DFT results

r2SCAN+rVV10 run on Pb2TeSe [R-3m] finished: lowest optical phonon frequency = 37 1/cm, frequency of the highest optical mode at the Γ point (LO–TO splitting included) = 139 1/cm
r2SCAN+rVV10 run on tin oxide SnO2 [C2/m] finished: lowest optical phonon frequency = 107 1/cm, frequency of the highest optical mode at the Γ point (LO–TO splitting included) = 772 1/cm, total width Δω of the hyperbolic spectral ranges = 433 1/cm
r2SCAN+rVV10 run on orthorhombic CsAgCl2 finished: lowest optical phonon frequency = 32 1/cm, frequency of the softest polar mode = 71 1/cm, width of the negative-permittivity region between 30 and 330 cm⁻¹ = 1 1/cm
r2SCAN+rVV10 run on Ti2O3(C4O4) [Cmmm] finished: lowest optical phonon frequency = 95 1/cm, frequency of the highest optical mode at the Γ point (LO–TO splitting included) = 1816 1/cm, total width Δω of the hyperbolic spectral ranges = 683 1/cm, frequency of the softest polar mode = 95 1/cm
r2SCAN+rVV10 run on cesium tin bromide CsSnBr3 [I4/mcm] finished: lowest optical phonon frequency = 15 1/cm, frequency of the highest optical mode at the Γ point (LO–TO splitting included) = 162 1/cm, frequency ω for in-phase motion of cesium and its periodic copies = 41 1/cm
r2SCAN+rVV10 run on potassium barium vanadium sulfide K4BaV2S8 [Ibam] finished: lowest optical phonon frequency = 46 1/cm, frequency of the highest optical mode at the Γ point (LO–TO splitting included) = 536 1/cm, frequency ω for in-phase motion of potassium and its periodic copies = 105 1/cm
r2SCAN+rVV10 run on Ca3PCl3 [Pm-3m] finished: lowest optical phonon frequency = 74 1/cm, width of the negative-permittivity region between 30 and 330 cm⁻¹ = 83 1/cm
r2SCAN+rVV10 run on LiSCN [Cmcm] finished: lowest optical phonon frequency = 9 1/cm, frequency of the highest optical mode at the Γ point (LO–TO splitting included) = 2128 1/cm, total width Δω of the hyperbolic spectral ranges = 253 1/cm, frequency of the softest polar mode = 177 1/cm
r2SCAN+rVV10 run on potassium copper zirconium selenide KCuZrSe3 [Cmcm] finished: lowest optical phonon frequency = 43 1/cm, frequency of the highest optical mode at the Γ point (LO–TO splitting included) = 251 1/cm
r²SCAN run on AcBO3 [Pnma] finished: lowest optical phonon frequency = 81 1/cm, frequency of the softest polar mode = 144 1/cm, width of the negative-permittivity region between 30 and 330 cm⁻¹ = 87 1/cm
r²SCAN run on La4BC5 [P4/mmm] finished: lowest optical phonon frequency = -22 1/cm, maximum zone-center phonon frequency without the nonanalytic correction = 1506 1/cm
r2SCAN+D3 run on BiTaO4 [Cmc21] finished: lowest optical phonon frequency = -13 1/cm